## gas-phase reaction InCl2(Me-amd) → InCl(Me-amd) + Cl, Me-amd: N,N'-dimethylacetamidinato
PBE0-D3(BJ) results
d_reactant(In-Cl), leaving ligand: 2.327 Å
total bond order to the leaving ligand (Wiberg-Mayer analysis): 0.86
relaxed force constant of the bond that breaks: 204 N/m
Q_Bader(L), L = leaving ligand, reactant geometry: -0.61 e
vertical electronic dissociation energy (unrelaxed fragments): 401 kJ mol⁻¹